At the RPBE on rescaled PBEsol geometries level, the (331) facet of cobalt (space group Fm-3m, no. 225) (miscut from (111), without reconstruction) (remark: not checked against measurements) shows a surface energy of 2.1 J/m2. In experiments on Co (Fm-3m), the mean surface energy is 1.95 J/m² (solid-vapour, near melting point).